Computed values

r2SCAN run on O diffusion along the coincidence interface of Cu(111) with Ru(0001), 13:12 surface unit cells, twist angle 16.1°, in-plane strain in Ru of -2.7% and -2.7% (remark: this method missed its lab check; an idealized interface; metastable, as the host can rebuild around the defect) finished: excess energy of O on a substitutional site over the most favorable O configuration there = 0.32 eV
RPBE run on O diffusion along the Σ9 (221)[1-10] symmetric tilt grain boundary in bcc W (remark: the same calculation in r2SCAN missed its lab check) finished: excess energy of O on a substitutional site over the most favorable O configuration there = 0.61 eV, energy of O in the interstitial position above its ground-state configuration there = 0.00 eV
PBEsol run on O diffusion along the coincidence interface of Cu(111) with N-terminated WC-type TaN(0001), matched at 4:3 surface cells, rotated by 30°, TaN strained by -0.6% and -0.6% (remark: the same calculation in r2SCAN missed its lab check; an idealized interface) finished: excess energy of O on a substitutional site over the most favorable O configuration there = 0.00 eV, energy of O in the interstitial position above its ground-state configuration there = 0.19 eV